DFT results

| Formula | Case | Theory | Remark | Result |
|---|---|---|---|---|
| SiO on the (211) surface of iridium | - | rev-vdW-DF2 | - | shortest O-Ir distance (adsorbate O, surface Ir) 2.17 Å; shortest Si-Ir distance (adsorbate Si, surface Ir) 2.46 Å; adsorbate O–Si bond length 1.63 Å |
| Pca2₁ Hf0.5Zr0.5O2 with 3.12% Ti on the cation sites | zero stress, single Zr16Hf15TiO64 SQS cell, homogeneous polarization switching with polar and spacer layers interchanged | r²SCAN+rVV10 | not checked against measurements | relative energy of the reversed state (initial state = 0, dopants not redistributed) 0.3 meV per formula unit; half the switched polarization along c 53.8 μC cm⁻² |
| H-terminated 4H-SiC(000-1) | neutral P atom on C's site, simulation cell of area 0.98 nm² | r²SCAN+rVV10 | - | change in the cell's outward dipole (with P in the top atomic layer, from the slab with P in the fifth atomic layer) -0.24 e Å; change in the cell's outward dipole (with P in the top atomic layer, without that site's H, from the slab with P in the fifth atomic layer) -0.20 e Å |
| gaseous SiCpCl2 | name: dichloro(cyclopentadienyl)silicon | binary-encounter-Bethe (BEB) theory on Hartree-Fock orbitals with an ωB97M-V threshold | not checked against measurements | total electron ionization cross section at 70 eV 19.5 Å²; total electron ionization cross section at 100 eV 18.8 Å²; total electron ionization cross section at 200 eV 14.6 Å²; total electron ionization cross section at 500 eV 8.46 Å²; total electron ionization cross section at 1000 eV 5.09 Å² |